According to harmonic transition-state theory on rev-vdW-DF2, the elementary step AlH2(CH3)* → AlH2* + CH3* on CoAl(110) with mixed Al/Co termination (remark: this method missed its lab check on barriers; no saddle, as the path falls straight to the products) has a log10 k_fwd (s⁻¹) at 200 °C of -0.1, a log10 k_fwd (s⁻¹) at 300 °C of 1.9, a log10 k_fwd (s⁻¹) at 400 °C of 3.3, a log₁₀(k_−1/s⁻¹), reverse step, per site with θ = 1 for each reacting adsorbate, T = 300 °C of 8.4 and a log10 of the probability of reaction per surface impingement from the gas at 300 °C of 0.0.
According to scalar-relativistic r2SCAN, the isolated neutral Li–Bi diatomic system (lowest state identified, spin-unrestricted SCF) has a mean-square total spin ⟨S²⟩ at a distance of 0.9 Å of 0.00, a mean-square total spin ⟨S²⟩ at a distance of 1 Å of 0.00, a mean-square total spin ⟨S²⟩ at a distance of 1.1 Å of 0.00, a mean-square total spin ⟨S²⟩ at a distance of 1.2 Å of 0.00, a mean-square total spin ⟨S²⟩ at a distance of 1.3 Å of 0.00 and a mean-square total spin ⟨S²⟩ at a distance of 1.4 Å of 0.00.
At the PBE0-D3(BJ)//ωB97X-D3(BJ) level, the gas-phase dissociative ionization e⁻ + Nb(O)H2 → Nb(O)H⁺ + H + 2 e⁻ (remark: not checked against measurements) shows a thermochemical threshold Eth(0 K) of 10.42 eV.
At the RPBE//rev-vdW-DF2 level, the reaction Rh(acac)(CO)2* + O* → Rh(acac)(CO)* + CO2* on Rh(111) (acac: acetylacetonate) (remark: this method puts whole depositions too far uphill) shows a ΔEr (each adsorbed species calculated separately) of 0.21 eV.
According to r2SCAN+rVV10, the removal of one surface atom as GaBr3(g) on amorphous InGaZnO4 with 3.4 HBr nm⁻² adsorbed on the clean surface (1.16 nm² slab cell) (remark: not checked against measurements; a rebuilt layer, which a real surface needn't reach; an upper bound; one patch of a glass that a learned potential made) has an E_rem, lowest value among the sites found, any ligands sourced from the surface of 5.48 eV.
According to RPBE, migration of the Pt_Nb–V_Nb pair in body-centered cubic niobium (path: the lowest for long-range travel) (remark: an unconfirmed saddle; the same calculation in PBEsol missed its lab check) has a lowest principal value of the migration dipole tensor, P_saddle − ⟨P_ground⟩ with the ground state averaged over its orientations (positive when it dilates the lattice) of -2.2 eV, a ΔP2 (ΔP1 ≤ ΔP2 ≤ ΔP3), principal values of the saddle-point elastic dipole minus the orientation-averaged ground-state dipole, positive = expansive of 3.2 eV and a highest principal value of the activation elastic dipole tensor (saddle point minus orientation-averaged ground state, positive for expansion) of 3.2 eV.
At the DFT-r2SCAN level, a free-standing 1.75 nm thick (100) film of cobalt monosilicide in P2_13 (slab of 32 atomic layers ending in Co/Si on each side, both truncated 0.87 Å above the next Co/Si plane, 300 K, current flow along the in-plane <100> axis of higher conductance, resolved by atomic-sphere projection) (remark: magnetic here, unlike the bulk, perhaps spuriously; functionals differ widely on its moments) shows a ballistic conductance projected onto layer 25 from the top (Co), normalised to the total of 7.9 %, a ballistic conductance projected onto layer 26 from the top (Si), normalised to the total of 0.6 %, a ballistic conductance projected onto layer 27 from the top (Si), normalised to the total of 0.5 %, a ballistic conductance projected onto layer 28 from the top (Co), normalised to the total of 7.9 %, a ballistic conductance projected onto layer 29 from the top (Co), normalised to the total of 13.4 % and a ballistic conductance projected onto layer 30 from the top (Si), normalised to the total of 1.5 %.
At the r2SCAN+rVV10 level, B-doped zinc-blende GaN (4.17% of cations replaced) (relaxed lattice parameters and positions (zero stress), one Ga46B2N48 SQS, no configurational averaging) shows a V per cation of 22.07 Å³.
At the harmonic transition-state theory on optB88-vdW//rev-vdW-DF2 level, Mo(CH3NCH2)* → Mo* + CH3NCH2* on the Mo(321) surface (remark: the same calculation in rev-vdW-DF2 missed its lab check on barriers; an earlier saddle may be higher) shows a log10 k_fwd (s⁻¹) at 200 °C of 10.1, a log10 k_fwd (s⁻¹) at 300 °C of 10.6, a log10 k_fwd (s⁻¹) at 400 °C of 10.9 and a log₁₀(k_−1/s⁻¹), reverse step, per site with θ = 1 for each reacting adsorbate, T = 300 °C of 10.8.
At the PBEsol + harmonic transition-state theory on rescaled r2SCAN geometries and vibrations level, H_i diffusion in hafnium carbide in Fm-3m (without tunneling correction, p(H2) = 1 bar, dilute limit assumed, compound formation ignored) (remark: not checked against measurements) shows a log10 permeability in atoms/(m·s) at 100 °C of 2.4, a log10 permeability in atoms/(m·s) at 400 °C of 9.7 and a log10 permeability in atoms/(m·s) at 800 °C of 13.2.
According to ωB97M-V/SMD//B3LYP-D4 with no outer waters, the aqueous [MnCl2(H2O)4]⁺ ion (high-spin octahedral, S = 2) has a Mn–Cl Wiberg bond index of 0.58 and a WBI(Mn–OH₂) of 0.22.
At the ωB97M-V//r2SCAN+rVV10 level, GeI4 on the (101) face of low-cristobalite SiO2 bearing 4.9 single silanol groups per nm² (coverage 0.61 × 10¹⁴ cm⁻², molecular state) (remark: the same calculation in r2SCAN+rVV10 missed its lab check) shows an Ead (negative values indicate attraction to the surface) of -0.72 eV.
According to optB88-vdW//rev-vdW-DF2, hafnium diphosphide in Pnma (remark: not checked against measurements) has a ΔHf (from solid Hf and black phosphorus) of -0.94 eV atom⁻¹.
According to PBEsol ΔSCF on r2SCAN geometries, an As substitutional on Al (AsAl) in α-alumina in R-3c (charge +2, atom: O with 1 As at 1.80 Å and 3 Al at 1.93 to 2.12 Å, 1.8 Å from the defect) (remark: such values missed their lab check) has an O 1s binding energy shift with respect to the pristine bulk of 1.62 eV.
According to r2SCAN+rVV10//rev-vdW-DF2, the reaction Ru(C2H4)Cl3* → RuCl3* + C2H4* on Ru(0001) (remark: the same calculation in rev-vdW-DF2 missed its lab check; further bonds break past the saddle) has a forward activation barrier from the adsorbed reactant of 0.58 eV.
At the DFT-PBEsol level, a Mg substitutional on Cu (MgCu) in AlCu in C2/m (Cu site, Wyckoff position 4i, nearest neighbor Al at 2.38 Å, β = 125°) (remark: not checked against measurements) shows a formation energy relative to the most stable Mg site in the extreme Cu-rich limit, where a native defect has zero formation energy of 1.49 eV, a formation energy relative to the most stable Mg site in the extreme Al-rich limit, where a native defect has zero formation energy of 0.56 eV and a formation energy relative to the most stable Mg site, at the midpoint of the chemical potential range of 1.03 eV.
At the HSE06-D3(BJ)//r2SCAN+rVV10 level, the reaction AsH2C(CH3)3(g) → AsHC(CH3)3* + H* (dissociative adsorption) at the two atoms of the upper terrace's last dimer (bare Si and bare Si) on clean Si(001)-2×1 with rebonded SB steps (4.73 nm² cell) (remark: r2SCAN+rVV10 missed its lab check on barriers; a bare dimer is flat rather than buckled in some state; a structure isn't fully relaxed; the steps were kept buckled, though a level form with spins is lower in some methods) shows a reverse activation barrier Ea(rev) of 1.68 eV.
According to transition-state theory on rev-vdW-DF2//r2SCAN+rVV10, bis(ethylbenzene)molybdenum adsorbed on a full inhibitor layer of acetic acid (bound by AcOH + NH2* → C2H3O2* + NH3; 4.3 per nm²), less one molecule per cell, on amorphous Si3N4 with 4.3 NH2 and 4.3 NH per nm² (1.16 nm² cell) (remark: not checked against measurements; one patch of a glass that a learned potential made; the slab has a lower form; with estimated vibrations) has an Arrhenius E_des for intact molecular desorption at 250 °C of 0.79 eV, a base-10 logarithm of the rate constant for desorption of the intact molecule in s⁻¹ at 150 °C of 9.1, a base-10 logarithm of the rate constant for desorption of the intact molecule in s⁻¹ at 250 °C of 10.9 and a base-10 logarithm of the rate constant for desorption of the intact molecule in s⁻¹ at 350 °C of 12.1.
At the PBEsol on r2SCAN geometries level, Co diffusion via vacancies in tantalum carbide in Fm-3m (Ta-site species + V_Ta pair, chemical-potential range cut off by elemental precipitation or spontaneous vacancies, stability against other compounds not imposed) (remark: the same calculation in r2SCAN missed its lab check; diffusion in real samples may be far faster) shows a Ta-rich activation energy for diffusion via equilibrium vacancies of 7.43 eV and a C-rich activation energy for diffusion via equilibrium vacancies of 7.00 eV.
At the LDA on r2SCAN+rVV10 geometries level, a 180° ferroelectric domain wall lying in the (11-20) plane of wurtzite BN (armchair-type inversion domain boundary (IDB)) (remark: not checked against measurements) shows a DW energy of 997.4 mJ/m² and a domain-wall motion barrier per unit wall area of 992.3 mJ/m².
According to r2SCAN molecular dynamics, the recoil ejection of O from the surface of clean m-HfO2(-111) (kick 25° from the outward normal at a random open azimuth to the O atom, which has 2 O-Hf bonds to the surface and is outermost, 1.31 nm² cell at 0 K, one trajectory after a recoil of 11.14 eV) has a net upward shift of the oxygen atom 5.62 fs into the trajectory of 0.56 Å, a net upward shift of the oxygen atom 11.32 fs into the trajectory of 1.04 Å, a net upward shift of the oxygen atom 20.02 fs into the trajectory of 1.57 Å, a net upward shift of the oxygen atom 28.97 fs into the trajectory of 2.03 Å, a net upward shift of the oxygen atom 40.68 fs into the trajectory of 2.54 Å and a net upward shift of the oxygen atom 53.57 fs into the trajectory of 3.05 Å.
According to RPBE//rev-vdW-DF2, the elementary step *NO → *N + *O on the Si-terminated (110) surface of Mo5Si3 has a forward activation barrier from the adsorbed reactant of 0.31 eV.
According to r2SCAN+rVV10, Hf in place of Zr at the 180° domain wall on (110) in polar orthorhombic (Pca21) Hf0.5Zr0.5O2 (with the tetragonal pattern reversed and the polar layers in register, cations ordered in planes that alternate along c, charge 0, defect at (0, 0.5, 0.5) of the non-polar parent's cell, one defect per 74 Å² of wall) (remark: not checked against measurements) has a trapping energy of the defect at the domain wall, positive if attractive of 0.006 eV and a magnitude of the energy change of the defect from one domain to the other of 0.001 eV.
At the rev-vdW-DF2 level, atomic phosphorus adsorbed on Si-terminated CoSi2(111) shows a Bader net charge Q_ads of -0.64 e, a Δφ on adsorption at 1.12 nm² per adsorbate of 0.02 eV and a largest harmonic frequency of the adsorbed species of 298 1/cm.
At the DFT-PBEsol level, V_Al on the Al–Lu-terminated L1_2 Al3Lu(111) surface (without surface reconstruction) (remark: not checked against measurements; this ideal face wouldn't be stable in equilibrium) shows an effective formation energy for the stoichiometric composition of the bulk at 300 °C, relative to that bulk of 0.94 eV.
At the transition-state theory on r2SCAN+rVV10 level, the reaction Hf(NMe2)4 → Hf(NMe2)3* + NMe2* (Hf(NMe2)4 = tetrakis(dimethylamido)hafnium) at a full inhibitor layer of diethyl sulfide (bound by Et2S → C4H9S* + ½ H2; 2.7 per nm²) on bare Cu(111) (1.48 nm² cell, gas at 10 Pa) (remark: not checked against measurements; a product has no bond to the surface, and might desorb; from a constrained structure, not a true saddle; the inhibitors move aside, over an unknown barrier; the product can fall back, so it assumes a further step that takes 1 s; with estimated vibrations) shows a lg(r_net / s⁻¹) per site, competing pathways excluded, T = 150 °C of -20.6, a lg(r_net / s⁻¹) per site, competing pathways excluded, T = 250 °C of -20.2 and a lg(r_net / s⁻¹) per site, competing pathways excluded, T = 350 °C of -19.9.
According to RPBE//rev-vdW-DF2, HCO* → CH* + O* on Pt(111) (remark: not checked against measurements) has a ΔEr (each adsorbed species calculated separately) of 0.67 eV.
According to r2SCAN+rVV10, w-Al0.67Sc0.33N:La with La at 16.7% of cation sites ((0001) film, biaxial strain ε = +2%, one Al24Sc16La8N48 quasirandom cell, no domain walls) (remark: not checked against measurements) has a 33 component of the piezoelectric stress tensor e of 2.46 C/m², a 31 component of the piezoelectric stress tensor e of -0.62 C/m², a 15 component of the piezoelectric stress tensor e of -0.35 C/m² and a piezoelectric modulus e31,f of a laterally clamped film of -2.15 C/m².
According to PBE0-D3(BJ)//ωB97X-D3(BJ), the gas-phase dissociation SiMe3(iBu) → SiMe3 + iBu (remark: not checked against measurements) has a bond dissociation energy D_0 of 3.61 eV.
According to DFT-r2SCAN, a Zn atom (bonded to 4 O; 3.53 Å from the defect) at an O vacancy holding two H (charge +2; as one H on metal and a hydroxyl; the missing O was bonded to 1 In and 2 Zn; nearest metals Zn at 1.9 Å, In at 2.2 Å, Zn at 2.4 Å, In at 3.1 Å and Zn at 3.6 Å) in amorphous indium gallium zinc oxide with an atomic ratio of In:Ga:Zn = 2:1:3 (remark: not checked against measurements; a learned potential made the glass; without the cell's charged background, about 0.2 eV higher per unit of positive charge; with the core hole its sign may differ) has an initial-state ΔBE(Zn 1s) vs. the Zn mean in the defect-free film of 0.21 eV and an initial-state Zn 1s core-level binding energy shift relative to the same atom in the defect-free structure of 0.15 eV.
According to DD-PBE0 on r2SCAN+rVV10 geometries, BaSnO3 crystallized in a perovskite lattice ((111)-oriented film under +2% biaxial strain, space group R-3m) (remark: not checked against measurements; functionals give different space groups) has a calculated band gap of 2.36 eV.
At the r2SCAN+rVV10 level, a slab model of the orthorhombic Pca21 Hf0.5Zr0.5O2 (101) surface (free-standing, 8 cation layers) (spontaneous polarization along c, Hf/Zr/Hf/Zr plane sequence, bare slab) (remark: not checked against measurements) shows a polar displacement in the middle of the film as a fraction of the bulk value, along the bulk displacement direction of 56 %, an in-plane polar displacement of cations relative to anions at the film centre (magnitude) of 0.170 Å and a cation off-centering with respect to the anion sublattice in the middle of the film, toward the positive face of 0.061 Å.